Calculated properties

Compound	Space group	Theory	Remark	Theoretical smallest direct gap [eV]
tetragonal AgCu2AsSe4	No. 121	HSE	doubtful	0.383
monoclinic AgGaSe2O8	No. 12	TASK	-	2.580
monoclinic GaBr (gallium(I) bromide)	No. 12	r2SCAN+D3(BJ)	-	1.040
rhombohedral ZrSn3S6Se2	No. 166	r²SCAN	-	0.922